r2SCAN meta-GGA run on GeSi3O8 (P3221), at 300 K finished: cubic forces at classical thermal displacements percent of harmonic = 13, four phonon percent of heat carrying phonons scattering = 29, tunnelling percent of conductivity = 14
r²SCAN+U+rVV10 run on cesium nickel chloride (P63/mmc), T = 300 K finished: cubic forces at classical thermal displacements percent of harmonic = 24, four phonon percent of heat carrying phonons scattering = 17, tunnelling percent of conductivity = 6
r²SCAN+U run on Mn2Ta2O7 (C2/m), T = 300 K finished: cubic forces at classical thermal displacements percent of harmonic = 15, four phonon percent of heat carrying phonons scattering = 19, tunnelling percent of conductivity = 23
r²SCAN+rVV10 run on Ba6Zn6ZrS14 (I4/mcm), T = 600 K finished: cubic forces at classical thermal displacements percent of harmonic = 28, four phonon percent of heat carrying phonons scattering = 15, tunnelling percent of conductivity = 41